First-principles data

Within rev-vdW-DF2//r2SCAN+rVV10, the reaction O-H* + Hf(MeCp)2Me(OMe) → O-Hf(MeCp)2(OMe)* + CH4 (Hf(MeCp)2Me(OMe) = methoxo(methyl)bis(methylcyclopentadienyl)hafnium) on methylated amorphous SiO2 (a model of SiOCH), with 2.8 Si-CH3 and 1.4 OH per nm² (1.45 nm² cell) (remark: not checked against measurements; one patch of a glass that a learned potential made; the slab may have a lower form) is found to have a reaction energy (from the separated reactants to the adsorbed products) of -2.55 eV, a reaction energy (from the separated reactants to the separated products) of -2.38 eV and a desorption energy of the gaseous product of 0.17 eV. Within rev-vdW-DF2, the band of the Si-H stretch of SiH bonded to Ru and three Si (one mode per cell) at the reacting site after the step Si-H* + RuCp2 → Si-Ru(C5H5)* + CpH on Si(100)-(2×1), with one H on each dimer atom (1.2 nm² cell) (remark: not checked against measurements; the product may have lower forms) is found to have an infrared intensity (per cell, field normal to the surface) of 12 km/mol. the Ge(SiCl3)Cl2 + Cl⁻ channel of DEA to gaseous Ge(SiCl3)Cl3 was studied in B2GP-PLYP-D3(BJ)//ωB97X-D3(BJ) (remark: not checked against measurements), where its thermochemical threshold energy at 0 K equals 0.31 eV. Within a collision-limit estimate on ωB97M(2)//PBE0-D3(BJ) with Lindemann falloff, the gas-phase reaction AlH2(CH3O) → AlH(CH3O) + H (remark: not checked against measurements) is found to have a log10 of an upper bound on the rate constant in s⁻¹ (300 °C, in 100 Pa of N2) of -15.7. Within rev-vdW-DF2, the reaction Cu(acac)2* → Cu(CH3C(O)CHC(CH2)O)(acac)* + H* on Al-terminated θ-CuAl2(001) precovered with 1.1 acac per nm² (1.83 nm² cell, acac: acetylacetonate) is found to have a C-H distance in the transition state (breaking bond) of 1.68 Å, a magnitude of the transition state's imaginary frequency (rigid slab) of 940 cm-1, a net Bader charge on the adsorbate in the transition state of -4.38 e and a zero-point correction to the forward barrier of -0.17 eV. Within ωB97M-V/SMD//B3LYP-D4, the second intermediate in the aqueous cleavage of the Si-N bond of Si(NH2)2(OH)-NHSiH3 (a cluster model of silicon nitride) by water (helped by F⁻) (3 further explicit waters, etchant at 1 mol/L, associative path; at this point: adduct) is found to have a Si-N Wiberg bond order (bond to the leaving group) of 0.73, an intrinsic atomic orbital charge on the central Si of 1.76 e and an intrinsic atomic orbital charge on the leaving N of -1.19 e. the reaction Ni(iPr-amd)* + H* → Ni* + HiPr-amd* on Ni-terminated δ-Ni2Si(100) (axes b < a < c) (HiPr-amd: N,N'-diisopropylacetamidine, iPr-amd: N,N'-diisopropylacetamidinate) was studied in rev-vdW-DF2 (remark: this method puts whole depositions too far uphill), where its reaction energy (each species adsorbed separately) equals 0.03 eV. An O atom (bonded to 2 Ga and 2 Zn; 3.72 Å from the defect) at an O vacancy (charge +2; the missing O was bonded to 1 In, 1 Ga and 1 Zn; nearest metals Ga at 2.3 Å, In at 2.5 Å, Zn at 2.7 Å, Ga at 2.7 Å and Ga at 3.2 Å) in amorphous form of InGaZnO4 was studied in r²SCAN (remark: such values missed their lab check; a learned potential made the glass; the sign means little, as η is near 1), where its quadrupole coupling C_Q of ¹⁷O equals -3.31 MHz and its field-gradient asymmetry η equals 0.94. Within HSE06, O-vacancy defect near the interface of an amorphous ZrO2 film on amorphous Al2O3 (at a depth of 2.0 Å in amorphous Al2O3 from interface 2, with 3 Al and 1 Zr nearest neighbors) (remark: one site in one model) is found to have a net spin moment (charge state +1) of 1 μB, a shortest distance across the vacancy, Al-Al (charge state +1) of 2.83 Å and a largest Hirshfeld spin of one atom, on Zr (charge state +1) of 0.28 μB. Within r2SCAN+rVV10, a free-standing (011) slab of polar orthorhombic (Pca21) Hf0.5Zr0.5O2 with 8 cation layers (polar c axis, alternating Hf and Zr planes, 1 O per 37 Å² cell on each surface replaced by 2 Cl apiece, surfaces labeled by the as-cut polarization) (remark: not checked against measurements; the film left that phase as it relaxed, and what it became depends on the search) is found to have an effective coordination number in cation layer 7 (counted from the polarization's positive face) of 6.7 and an effective coordination number in cation layer 8 (counted from the polarization's positive face) of 5.8. Within transition-state theory on rev-vdW-DF2//r2SCAN+rVV10, the reaction C5HF6O2* + H2O → Hhfac + OH* at a full inhibitor layer of hexafluoroacetylacetone (enol) (bound by Hhfac → C5HO2F6* + ½ H2; 2.7 per nm²) on clean Cu(111) (surface cell area 1.48 nm², p = 10 Pa) (remark: r2SCAN+rVV10 missed its lab check on layers' densities and losses; includes a rearrangement of the surface) is found to have a Arrhenius activation energy of the reaction from the adsorbed state (250 °C) of 0.83 eV and a log10 of the rate constant of the reaction from the adsorbed state in s⁻¹ (250 °C) of 3.9. Within r2SCAN+rVV10, Al-doped ferroelectric orthorhombic HfO2 (Pca2_1, 12.5% of cation sites) with charge-compensating vacancies on 3.12% of the O sites and the dopants successively filling adjacent cation planes perpendicular to the a axis (homogeneous switching via polar/spacer layer exchange, stress-free Hf28Al4O62 cell) is found to have a volume per cation site (at the transition state) of 34.06 Å³ and a theoretical band gap (at the transition state) of 4.61 eV. A surface Mo atom (bonded to 10 Mo, and to C of the adsorbate; 0.1 Å above the adsorbate-free surface's top heavy atom; one of 2 alike) beside intact adsorbed C2H4 on clean Mo(110) (adsorption density 0.89 nm⁻²) was studied in r2SCAN ΔSCF on r2SCAN+rVV10 geometries (remark: at best metastable, as a reacted form is lower), where its core-level Mo 3d5/2 binding energy (from the Fermi level, calibrated to one measured line) equals 227.78 eV, its core-level Mo 3d5/2 binding-energy shift (relative to the substrate's own line) equals -0.11 eV, its initial-state part of the Mo 3d5/2 shift (relative to the substrate's own line) equals 0.01 eV and its final-state (screening) part of the Mo 3d5/2 shift (relative to the substrate's own line) equals -0.12 eV. Within ωB97X-D3(BJ), gaseous IrHF3⁺ (singlet, cation of: trifluorohydridoiridium) is found to have a zero-point energy of 0.430 eV, a lowest harmonic wavenumber of 191 cm-1 and a highest harmonic wavenumber of 2484 cm-1. Within PBE0-D3(BJ), gaseous Ni(PMe3)4 is found to have a dipole moment of 0.00 D, a HOMO energy of -4.52 eV, a theoretical HOMO-LUMO gap of 4.20 eV, a zero-point energy of 1200.1 kJ/mol, a standard entropy at 298 K of 764 J/(mol K) and a harmonic wavenumber of the strongest infrared band of 943 cm-1. Within HSE06 on r2SCAN geometries, He interstitial at the (111) intrinsic stacking fault in aluminum arsenide in No. 216 (net charge 0 e) (remark: not checked against measurements) is found to have a segregation energy (on the lowest site in the fault, negative if bound) of -0.174 eV. La,P-codoped polar orthorhombic Hf0.5Zr0.5O2 (Pca2₁) with 6.25% La and 6.25% P on the cation sites (relaxed lattice parameters and positions (zero stress), one Hf14Zr14La2P2O64 SQS, no configurational averaging) was studied in PBEsol (remark: the polar phase is strongly distorted; a more distorted form of the stress-free polar phase is lower; linear only in small fields), where its mean static permittivity (at fixed strain) equals 36.5, its static permittivity along the long axis a (at fixed strain) equals 23.1, its static permittivity along b (at fixed strain) equals 34.2 and its static permittivity along the polar axis c (at fixed strain) equals 52.1. One Kr atom in amorphous Al2O3 network (min.-energy site, 1 cell, d(center–nearest atom) = 2.33 Å in pristine glass, min. contact d(Kr···Al) = 2.75 Å) was studied in r2SCAN+rVV10 (remark: not checked against measurements; a learned potential made the glass), where its solution energy (from the free gas, negative if bound) equals 1.26 eV and its zero-point correction to the solution energy equals 0.02 eV. Within r2SCAN-D4/SMD//B3LYP-D4, Si-N bond breaking by acid hydrolysis (H3O⁺ in water, Si3N4 cluster model Si(OH)3-NHSiH3) (associative pathway, 3 additional explicit waters, etchant concentration 1 mol/L) (remark: this method missed its lab check; the change with temperature is unreliable; ωB97M-V's Si-N barriers are far below those from measured etch rates) is found to have a log10 of the Eyring rate per bond in s⁻¹ (80 °C, 1 mol/L of etchant) of 5.6 and a log10 of the Eyring rate per bond in s⁻¹ (160 °C, 1 mol/L of etchant) of 5.0. the step in which adsorbed Al(CH3)2Cl2 and adsorbed TaCl4 react to give adsorbed Ta(CH3)Cl4 and adsorbed Al(CH3)Cl2 on Al-terminated Al3Ta(110) was studied in rev-vdW-DF2 (remark: the saddle is only one stage's, and another may be higher; DFT didn't follow the whole path; further bonds break past the saddle), where its Al-C distance in the transition state (breaking bond) equals 3.35 Å, its C-Ta distance in the transition state (forming bond) equals 2.27 Å, its magnitude of the transition state's imaginary frequency (rigid slab) equals 27 cm-1, its net Bader charge on the adsorbate in the transition state equals -2.23 e and its zero-point correction to the forward barrier equals 0.03 eV. Within LDA on r2SCAN+rVV10 geometries, a vacuum-separated Hf0.5Zr0.5O2 (101) slab containing 6 cation planes and constructed from the tetragonal structure (space group P42/nmc) (indexed on a 3.6 × 3.6 × 5.2 Å cell, Hf and Zr in alternate planes, bare, doped with 2 Gd for Hf and 1 O vacancy per 45 Å² cell, dopants in the outermost cation layer) (remark: the same calculation in r2SCAN+rVV10 missed its lab check; the doped film is only metastable; the doped film is only metastable with the dopants in the middle) is found to have a segregation energy from the film's middle (negative if favorable) of -0.652 eV per Gd. Within r2SCAN+rVV10 with HSE06 band edges, a W interstitial (W_i) in trigonal tellurium in No. 152 (remark: an unsure finite-size correction; a lower state may be missing; spin-orbit coupling matters here, and is left out; less sure for a partly filled d or f shell; a charge may not be stable; this method missed its lab check) is found to have a transition level above valence band (+3/+2) of 0.14 eV, a transition level below conduction band (+3/+2) of 0.47 eV, a transition level above valence band (+2/+1) of 0.27 eV, a transition level below conduction band (+2/+1) of 0.35 eV, a transition level above valence band (+1/0) of 0.36 eV and a transition level below conduction band (+1/0) of 0.26 eV. carbon in No. 227 (pure shear stress on the (111) plane in the [-1-12] direction) was studied in r²SCAN, where its strain normal to the plane (at 21% shear strain) equals 2.6 %, its strain normal to the plane (at 24.5% shear strain) equals 3.8 %, its strain normal to the plane (at 26.2% shear strain) equals 4.9 %, its strain normal to the plane (at 27.1% shear strain) equals 5.3 % and its strain normal to the plane (at 27.6% shear strain) equals 5.6 %. Within r2SCAN ΔSCF on r2SCAN+rVV10 geometries, an F atom (in C4F5; bonded to C; F-C 1.30 Å; one of 2 alike) of reacted hexafluorobutadiene (split into C4F5 (on Hf and O) and F (on Hf)) on bare, unpassivated (-111) surface of the monoclinic polymorph of HfO2 (adsorption density 0.76 nm⁻²) (remark: not checked against measurements; other products may be lower) is found to have a core-level F 1s binding-energy shift (relative to F bonded to C in gaseous C4F6, 1.31 Å from its heavy neighbour) of -1.09 eV, an initial-state part of the F 1s shift (relative to F bonded to C in gaseous C4F6, 1.31 Å from its heavy neighbour) of -0.09 eV and a final-state (screening) part of the F 1s shift (relative to F bonded to C in gaseous C4F6, 1.31 Å from its heavy neighbour) of -1.00 eV. an interstitial Ni solute atom in hydrogenated amorphous silicon carbonitride SiCN:H (39% H) (defect charge +3, EF at mid-gap, mean over cells (lowest-energy site in each)) was studied in r²SCAN (remark: not checked against measurements; the glass is a bond-switching model; charge or spin leaves the guest in some cells; the glass settled further in some cells), where its solution energy (against bulk Ni) equals 7.23 eV and its solution energy (against a free Ni atom) equals 2.64 eV. gaseous Sc(SiMe3)Cl2 was studied in PBE0-D3(BJ), where its Sc-Si distance (centre to ligand) equals 2.715 Å, its Sc-Cl distance (centre to ligand) equals 2.282 Å, its intrinsic atomic orbital charge on the central Sc equals 1.22 e and its Bader charge on the central Sc equals 1.82 e. Within PBEsol + Landauer transport, Cl on the Al site at the Σ5 (310)[001] symmetric tilt grain boundary of L1_2 Al3Sc (solute concentration per unit boundary area: 0.95 nm⁻²) (remark: the same calculation in r2SCAN missed its lab check on pure metals' clean boundaries; may not be converged) is found to have a specific resistance added to the clean boundary's of -0.020 fΩ m², a specific resistance of 1.74 fΩ m², a mean electron reflection probability of 50.3 % and a Landauer conductance per area of 0.2888 ×10¹⁵ S/m². MgO in the rock-salt structure (R-3m phase, (111) film, biaxial strain of +1%) was studied in r2SCAN+rVV10 (remark: not checked against measurements), where its share of O in the valence band edge equals 0.98, its share of O in the conduction band edge equals 0.51 and its share of Mg in the conduction band edge equals 0.49. aqueous-phase Si–N bond breaking by H2SO4 in silicon nitride modeled by the Si(NH2)2F-NHSiH3 cluster (1 M pre-complexed etchant, +3 explicit H2O, associative route) was studied in ωB97M-V/SMD//B3LYP-D4 (remark: this method missed its lab check), where its Gibbs energy of the fourth intermediate relative to the separated reactants (adduct, 25 °C) equals -67.7 kJ/mol, its Gibbs energy of the fifth intermediate relative to the separated reactants (adduct, 25 °C) equals -83.7 kJ/mol, its Gibbs energy of the sixth transition state relative to the separated reactants (3 H transfers, 25 °C) equals -56.3 kJ/mol, its Gibbs energy of the sixth intermediate relative to the separated reactants (adduct, 25 °C) equals -119.4 kJ/mol, its Gibbs energy of the seventh transition state relative to the separated reactants (Si-N breaks, 25 °C) equals -82.8 kJ/mol and its Gibbs energy of the product complex relative to the separated reactants (25 °C) equals -102.6 kJ/mol. Within r2SCAN-D4//ωB97X-D3(BJ), the gas-phase reaction HfI4 + Si(OH)(CH3)(OSiH3)2 → Hf(OSi(CH3)(OSiH3)2)I3 + HI (second reactant: a molecular model of a silanol beside a methyl; surface modeled: a low-k organosilicate) (remark: not checked against measurements) is found to have a reaction enthalpy at 298 K of -35.3 kJ/mol. Within PBE0-D3(BJ)/SMD//B3LYP-D4 with no outer waters and a literature proton hydration energy, the aqueous half-reaction [Pd(OH)2(H2O)4]²⁺ + 2 e⁻ ⇌ [Pd(OH)2(H2O)2] + 2 H2O (remark: the same calculation in ωB97M-V/SMD missed its lab check; the method's mean absolute error on like measurements is 0.38 V) is found to have a standard reduction potential vs SHE of 1.68 V. Within r²SCAN, a F interstitial (F_i) in zinc-blende GeSi (ordered approximant, net defect charge -1 e) is found to have a distance from F to Si (the nearest Si) of 1.87 Å, a stretching force constant between F and Si (the nearest Si) of 1.8 eV/Å², a distance from F to Si (the 2nd to 4th nearest Si) of 2.52 Å, a stretching force constant between F and Si (the 2nd to 4th nearest Si) of -0.2 eV/Å², a distance from F to Ge (the 3 nearest Ge) of 2.73 Å and a stretching force constant between F and Ge (the 3 nearest Ge) of 2.0 eV/Å².